First-principles data

1. Mg2GeSe4 (space group Pnma, No. 62), substitutional Li impurity at the Mg site (LiMg): the study of a defect (r2SCAN, against HSE06's band edges, with one trapped carrier's self-interaction removed) E_form (mid-gap Fermi level, growth conditions favoring the defect) 0.29 eV